DFT results

V_O–2H complex near the o-Hf0.5Zr0.5O2(100)/a-SiO2 interface, 5.7 angstroms inside the SiO2 (amorphous) from interface 1 by HSE06 (remark: one site in one model; a metastable level; the passivant doesn't stay bonded at the defect; includes a wider rearrangement of the stack; this method missed its lab check) -> defect charge transition energy (+4/+3) above the valence band edge of orthorhombic Hf0.5Zr0.5O2 1.76 eV
interstitial-type H defect near the interface of an orthorhombic Hf0.5Zr0.5O2(100) layer on non-crystalline Al2O3, depth of 2.1 Å in amorphous Al2O3 from interface 2, 1 O neighbor(s) in charge state +1, 1 Al neighbor(s) in charge state -1 by HSE06 (remark: one site in one model; one charge is only metastable; this method missed its lab check) -> defect charge transition energy (+1/0) above the valence band edge of orthorhombic Hf0.5Zr0.5O2 5.74 eV, (+1/0) defect level below EC of o-Hf0.5Zr0.5O2 -0.17 eV, Et − Ev (+1/0), a-Al2O3 5.34 eV, trap depth below the conduction band of amorphous Al2O3, +1/0 transition 0.10 eV